Task: estimate the HSE result for Sn2Se5 (C2/m).
Answer: mean first-shell distance at the Se site 2.755 Å

Q: What does GGA-PBEsol give for Y3Ag4InSe8 (C2/m)?
A: The mean first-shell distance at the Se site is 2.431 Å.

Q: What does r2SCAN+D3(BJ) give for BiInSb2Se6 (Cm)?
A: The mean first-shell distance at the Se site is 2.889 Å.

Task: estimate the GGA-PBEsol result for BaGeP2Se8 (C2/m).
Answer: mean first-shell distance at the Se site 2.261 Å

Task: estimate the r²SCAN result for GaAlSe3 (Cc).
Answer: mean first-shell distance at the Se site 2.419 Å

Q: What does HSE give for InAlSe3 (Cc)?
A: The mean first-shell distance at the Se site is 2.509 Å.

Q: What does r²SCAN give for Nb2Se5 (C2/m)?
A: The mean first-shell distance at the Se site is 2.439 Å.

Task: estimate the rVV10 result for Ga2Al2Te3Se3 (Cm).
Answer: mean first-shell distance at the Se site 2.596 Å

Task: estimate the r2SCAN+D3(BJ) result for ZrMo2Se8 (C2/m).
Answer: mean first-shell distance at the Se site 2.440 Å

Task: estimate the r²SCAN result for Ba2Sb2Se5 (P21/c).
Answer: mean first-shell distance at the Se site 2.679 Å

Q: What does r²SCAN give for Mg3Zn3GeSe8 (C2/m)?
A: The mean first-shell distance at the Se site is 2.675 Å.

Q: What does r²SCAN give for Na2Cu2ZrSe4 (C2/m)?
A: The mean first-shell distance at the Se site is 2.707 Å.